Simulation summary

| Crystal | Symmetry | Case | Functional | Remark | Result |
|---|---|---|---|---|---|
| Ga2Ti2Hf | P4/mbm | - | OFR2 | doubtful: it includes the strain energy of another functional's geometry | E_f -0.45 eV per atom |
| CoHf6P2 | P31m | substitutional Ti on the Hf site (11-fold site), sublattice concentration 1/36 | BEEF-vdW | - | DOS within ~0.4 eV of E_F 0.724 states/eV per atom |